Calculated properties

With transition-state theory on r2SCAN+rVV10, we obtain for the reaction O-H* + MoO2Cl2 → O-MoO2Cl* + HCl at a full inhibitor layer of ethanethiol (bound by EtSH + OH* → C2H5S* + H2O; 4.5 per nm²) on amorphous Al2O3 with 7.2 OH per nm² (1.11 nm² cell, gas at 10 Pa) (remark: not checked against measurements; an unconfirmed saddle; one patch of a glass that a learned potential made; the separated products may be too high; the slab has a lower form; with estimated vibrations) a log10 of the net turnover frequency in s⁻¹ at 250 °C, neglecting competing reactions of -5.6, a log10 of the net turnover frequency in s⁻¹ at 400 °C, neglecting competing reactions of -4.7 and a log10 of the net turnover frequency in s⁻¹ at 550 °C, neglecting competing reactions of -4.2.
With transition-state theory on r2SCAN+rVV10, we obtain for the reaction O-H* + HfCp2Me2 → O-Hf(C5H5)Me2* + CpH (HfCp2Me2 = bis(cyclopentadienyl)dimethylhafnium) at a full inhibitor layer of aniline (bound by aniline + OH* → C6H6N* + H2O; 4.2 per nm²) on amorphous HfO2 with 6.7 OH per nm² (1.19 nm² cell, gas at 10 Pa) (remark: not checked against measurements; from a constrained structure, not a true saddle; one patch of a glass that a learned potential made; the final products' energy is unknown; with estimated vibrations) a log10 of the net turnover frequency in s⁻¹ at 150 °C, neglecting competing reactions of -67.5, a log10 of the net turnover frequency in s⁻¹ at 250 °C, neglecting competing reactions of -55.1 and a log10 of the net turnover frequency in s⁻¹ at 350 °C, neglecting competing reactions of -46.7.
With transition-state theory on rev-vdW-DF2//r2SCAN+rVV10, we obtain for the reaction C2H2N3* + H2O → triazole + OH* at a full inhibitor layer of 1,2,4-triazole (bound by triazole + OH* → C2H2N3* + H2O; 3.4 per nm²) on amorphous SiO2 with 4.1 OH per 100 Å² of surface (surface cell area 1.45 nm², p = 10 Pa) (remark: r2SCAN+rVV10 missed its lab check on layers' densities and losses; one patch of a glass that a learned potential made; the loss may only thin the layer; the slab has a lower form) a log10 of the net turnover frequency in s⁻¹ at 150 °C, neglecting competing reactions of 4.5, a log10 of the net turnover frequency in s⁻¹ at 250 °C, neglecting competing reactions of 4.0, a log10 of the net turnover frequency in s⁻¹ at 350 °C, neglecting competing reactions of 3.5 and a log10 of the net turnover frequency in s⁻¹ at 450 °C, neglecting competing reactions of 3.1.
With transition-state theory on HSE06-D3(BJ)//r2SCAN+rVV10, we obtain for the reaction Mo(CO)6 → Mo(CO)5* + CO at a full inhibitor layer of HCOOH (bound by HCOOH + NH2* → CHO2* + NH3; 4.3 per nm²), less one molecule per cell, on amorphous Si3N4 with 4.3 NH2 and 4.3 NH per 100 Å² of surface (surface cell area 1.16 nm², p = 10 Pa) (remark: not checked against measurements; its edge-sharing tetrahedra may be unusually reactive; one patch of a glass that a learned potential made; the slab has a lower form; with estimated vibrations) a log10 of the net turnover frequency in s⁻¹ at 150 °C, neglecting competing reactions of -8.1, a log10 of the net turnover frequency in s⁻¹ at 250 °C, neglecting competing reactions of -6.5 and a log10 of the net turnover frequency in s⁻¹ at 350 °C, neglecting competing reactions of -5.4.
With transition-state theory on optB88-vdW//r2SCAN+rVV10, we obtain for the reaction C5H13O2Si* + H2 → C5H14O2Si + H* at a full inhibitor layer of trimethoxy(propyl)silane (bound by Si(nPr)(OMe)3 → SiC5H13O2* + CH3O*; 1.7 per nm²) on bare TiN(100) (1.78 nm² cell, gas at 10 Pa) (remark: r2SCAN+rVV10 missed its lab check on layers' densities and losses; a higher saddle may lie on the way) a log10 of the net turnover frequency in s⁻¹ at 150 °C, neglecting competing reactions of -16.2, a log10 of the net turnover frequency in s⁻¹ at 250 °C, neglecting competing reactions of -11.3, a log10 of the net turnover frequency in s⁻¹ at 350 °C, neglecting competing reactions of -8.6 and a log10 of the net turnover frequency in s⁻¹ at 450 °C, neglecting competing reactions of -6.7.
With transition-state theory on r2SCAN+rVV10, we obtain for the reaction Hf(NMe2)4 → C8H23HfN4* + H* (by C-H scission; Hf(NMe2)4 = tetrakis(dimethylamido)hafnium) at a full inhibitor layer of butanethiol (bound by BuSH → C4H9S* + ½ H2; 5.9 per nm²), less one molecule per cell, on bare Mo(110) (1.54 nm² cell, gas at 10 Pa) (remark: not checked against measurements; a higher saddle may lie on the way; a product has no bond to the surface, and might desorb; an unconfirmed saddle; with estimated vibrations) a log10 of the net turnover frequency in s⁻¹ at 150 °C, neglecting competing reactions of -28.7, a log10 of the net turnover frequency in s⁻¹ at 250 °C, neglecting competing reactions of -24.4 and a log10 of the net turnover frequency in s⁻¹ at 350 °C, neglecting competing reactions of -21.4.
With transition-state theory on r2SCAN+rVV10, we obtain for the reaction HfCl4 → HfCl3* + Cl* at a full inhibitor layer of CF3COOH (bound by CF3COOH → C2O2F3* + ½ H2; 6.3 per nm²) on bare Ru(0001) surface (surface cell area 1.57 nm², p = 10 Pa) (remark: not checked against measurements; the inhibitors move aside, over an unknown barrier; with estimated vibrations) a log10 of the net turnover frequency in s⁻¹ at 150 °C, neglecting competing reactions of -22.9, a log10 of the net turnover frequency in s⁻¹ at 250 °C, neglecting competing reactions of -18.7 and a log10 of the net turnover frequency in s⁻¹ at 350 °C, neglecting competing reactions of -15.8.
With transition-state theory on r2SCAN+rVV10, we obtain for the reaction Ru(cymene)(chd) → RuC16H20* + H* + H* (in which further bonds part too; Ru(cymene)(chd) = (1,3-cyclohexadiene)(p-cymene)ruthenium) on bare W(110) surface (surface cell area 1.13 nm², p = 10 Pa) (remark: this method missed its lab check on sticking probabilities; crowded by its periodic images; from a constrained structure, not a true saddle; other bonds change too; the adsorbed molecule has a nearly broken bond; with estimated vibrations) a log10 of the net turnover frequency in s⁻¹ at 150 °C, neglecting competing reactions of 3.3, a log10 of the net turnover frequency in s⁻¹ at 250 °C, neglecting competing reactions of 4.1, a log10 of the net turnover frequency in s⁻¹ at 350 °C, neglecting competing reactions of 4.1 and a log10 of the net turnover frequency in s⁻¹ at 450 °C, neglecting competing reactions of 4.0.